Simulation summary

PBEsol+D3(BJ) gives Ga3AsSb2(010) [Imm2, no. 44] (film thickness 12.9 Å) an E_vac − E_VBM of 4.50 eV.

PBEsol predicts that MgCdTe2 [P-4m2] has an a-axis length of 4.581 Å and a cell parameter along the c axis of 6.441 Å.